{"formula": "ordered Sn0.5Ge0.5Se2", "sg": "C2, monoclinic", "xc": "WC", "energy of mixing from GeSe2 and SnSe2 in the I-42d structure [meV/atom]": -2.168}